First-principles data

Formula	Space group	Functional	Theoretical band gap [eV]
trigonal Al2LuO6Y	P-3m1	DFT-PBE	3.63